Simulation summary

DFT-r2SCAN gives LaScAl2O6 (space group P-3m1) (+1.5% axial strain along [11-20] at fixed cross-section) a mean distance to the nearest neighbour of 1.933 Å, a shortest distance from Sc to its first shell of neighbours of 2.186 Å and a longest distance from Sc to its first shell of neighbours of 2.203 Å.
TM predicts that ordered In0.5Al0.5Ni (space group P4/mmm) has a calculated band gap of 0.00 eV.
DFT-r2SCAN gives FeNi9Li2 (space group P4/mmm) a formation energy of -0.01 eV per atom.
PBE+U gives K2V6O13 (space group C2/m) a volume of 12.8 Å³ per atom.
DFT-r2SCAN gives C14H14NiO16 (space group P-1) a largest spin moment on one atom of 1.702 μB.
DFT-HSE06 gives CaLa2O4 (space group Fd-3m) (using the CaY2O4 cell parameters) a bulk modulus of 185 GPa.
DFT-PBEsol predicts that Hf2ZrN2 (space group R3m) (under 10 GPa pressure) has a density of states within about 0.2 eV of the Fermi level of 0.432 states/eV per atom.
SevenNet-l3i5+D3(BJ) (machine-learned potential) predicts that Sc2CF2 (space group R-3m) has a volume of 12.7 Å³ per atom.
optB88-vdW gives germanium diselenide (space group Pa-3) (remark: doubtful: it includes the strain energy of another functional's geometry) a formation energy of -0.11 eV per atom. When GeSe2 (phase not stated) is measured, the formation enthalpy is -93.2 kJ/mol (298.15 K).
DFT-PBEsol gives CoCuAs (space group F-43m) a density of states within about 0.2 eV of the Fermi level of 0.871 states/eV per atom, a mean Fermi velocity of 4.300 10⁵ m/s, a shear modulus (Hill average) of 32.51 GPa, a Young's modulus (Hill average) of 91.23 GPa, an elastic constant C11 of 180.2 GPa and an elastic constant C12 of 145.2 GPa.
DFT-HSE06 gives Pb3MoO6 (space group C2/m) a volume of 15.5 Å³ per atom.
GW (G0W0 from HSE06) gives Cu2CdGeS3Te (space group Cm) a calculated smallest direct gap of 1.216 eV.
DFT-r2SCAN gives Mg3CrO6 (space group R3) an onset of strong absorption (10 per μm) of 1.141 eV, a refractive index at 589 nm of 3.061 and a refractive index at 193 nm of 1.085.
SevenNet-0 (machine-learned potential) gives Sn2GeSiO8 (space group I-4) a volume of 10.5 Å³ per atom.
DFT-r2SCAN predicts that AgCuO (space group P2_1/m) has a mean distance from the Ag site to its first shell of neighbours of 2.737 Å.
optB88-vdW gives selenium (space group Cmme) (under 4.5 GPa pressure) a density of states within about 0.4 eV of the Fermi level of 0.569 states/eV per atom.
WC gives PtAuBi2 (space group P-3m1) a volume of 24.1 Å³ per atom.
DFT-r2SCAN predicts that Li4Sc3InTe8 (space group C2/m) has a volume of 26.1 Å³ per atom.
DFT-PBEsol gives SbAs3Te6 (space group P2_1/m) ((001) biaxial strain, ε = +1.2%) (remark: doubtful: it relaxed to a cell whose proportions differ from the given one's by over 8%) a mean electron effective mass of 0.14 electron masses.
DFT-r2SCAN predicts that SnSeS (space group P4/mbm) has a volume of 24.2 Å³ per atom.
DFT-HSE06 predicts that Y3Si2C2 (space group I4/mmm) has a calculated band gap of 0.00 eV.
HSE06+D3 gives C6HI2N3O6 (space group C2) (under 1.5 GPa pressure) a volume of 14.2 Å³ per atom.
DFT-HSE06 predicts that FePdSe4 (space group P-1) has a density of states within about 0.4 eV of the Fermi level of 0.411 states/eV per atom.
DFT-PBEsol predicts that Ca2V3O8 (space group C2/m) (-1.5% biaxial strain in the (001) plane) has a net magnetic moment of 0.23 μB per atom.